* Al2Se2S (Cc): DD-r2SCANH with spin-orbit coupling calculated band gap 4.41 eV
* KScTe2 (R-3m): r2SCAN calculated band gap 1.15 eV